Simulation summary

1. gas-phase reaction MoO2Br2 + Si(OOH)(OSiH3)3 → MoO2(OOSi(OSiH3)3)Br + HBr, second reactant: a molecular model of a hydroperoxide; surface modeled: silica: PBE0-D3(BJ)//ωB97X-D3(BJ) (remark: not checked against measurements; the new group bends back onto the metal, which a surface may not allow) enthalpy change from reactants to products at 298 K 2.4 kJ/mol
2. CdTe (space group #216), in shear on (111) along [1-10], other stresses relaxed: DFT (r2SCAN) relative change in shear-plane spacing at 40.2% shear strain -3.1 %, relative change in shear-plane spacing at 42% shear strain -3.3 %
3. amorphous In-Ga-Zn oxide (In:Ga:Zn = 1:4:1), O atom (bonded to 3 Ga at 1.89 to 1.93 Å), defect-free, quenched sample 1: LAK on r2SCAN geometries (remark: such values missed their lab check; a learned potential made the glass) ¹⁷O C_Q 6.12 MHz
4. the reaction W(C2H5)F4* → W(C2H5)F3* + F* on W(110): rev-vdW-DF2 (remark: this method missed its lab check; no saddle, as the path falls straight to the products) forward barrier on the proposed reaction coordinate, measured from the adsorbed reactant 0.04 eV